Computed values

When NbNiB in C2/m is calculated with r2SCAN, the mean interband ε2 from 800 to 2500 nm is 41.